First-principles data

BEEF-vdW gives CoAgCuBr4 (space group I-4, no. 82) (remark: doubtful) an average electron effective mass of 4.68 m_0.
r2SCAN gives GaCdAsSe (space group R3m, no. 160) an average electron effective mass of 0.05 m_0.
HSE06 gives Cu2SnSSe2 (space group Cmc21) an average electron effective mass of 0.09 m_0.
OFR2 predicts that Cs3RbAu2AsP (space group Pm) has an average electron effective mass of 0.40 m_0.
WC gives AlGa2PSb2 (space group Imm2, no. 44) an average electron effective mass of 0.25 m_0.
HISS gives Sc2Ag2SSe3 (space group C2, no. 5) an average electron effective mass of 0.80 m_0.
PBEsol gives Au2Al2Se3Te (space group C2) an average electron effective mass of 0.19 m_0.
MVS predicts that TiSi5C6 (space group P3m1, no. 156) has an average electron effective mass of 0.54 m_0.
r2SCAN predicts that GaPtNb (space group F-43m, no. 216) has an average electron effective mass of 0.15 m_0.
AM05 predicts that Al7N3Sb4 (space group R3, no. 146) (remark: doubtful) has an average electron effective mass of 0.48 m_0.
r2SCAN predicts that ScLa2Cs3S6 (space group Cm, no. 8) (remark: doubtful) has an average electron effective mass of 0.75 m_0.
HSE06 gives CaIn2Cl4 (space group C2/m) (remark: doubtful) an average electron effective mass of 0.66 m_0.
HISS predicts that GaY4N5 (space group C2/m, no. 12) has an average electron effective mass of 0.32 m_0.
LDA predicts that SrBa2S3 (space group P-3m1, no. 164) has an average electron effective mass of 0.38 m_0.
LDA gives SnRbKCl6 (space group P3m1, no. 156) an average electron effective mass of 0.48 m_0.
LDA predicts that ZnRb2O2 (space group I4/mmm, no. 139) has an average electron effective mass of 0.53 m_0.
r2SCAN predicts that TiHfN2S (space group I4mm, no. 107) (remark: doubtful) has an average electron effective mass of 0.35 m_0.
PBEsol gives Y2SSe2 (space group Immm) an average electron effective mass of 0.39 m_0.
MS-B86bl predicts that RbKO (space group P42/mmc) has an average electron effective mass of 0.39 m_0.
vdW-DF2 gives K2CsI3 (space group P-3m1, no. 164) an average electron effective mass of 0.33 m_0.
mBJ predicts that ordered Sc0.5In0.5N (space group Cm, no. 8) has an average electron effective mass of 0.35 m_0.
optB88-vdW predicts that Zn2HgMgSe4 (space group R3m, no. 160) (remark: doubtful: the gap is so narrow that the bands may be inverted) has an average electron effective mass of 0.05 m_0.
r2SCAN gives PbSn5SiO8 (space group Imm2, no. 44) an average electron effective mass of 0.49 m_0.
r2SCAN gives YAsO3 (space group R3m) an average electron effective mass of 0.89 m_0.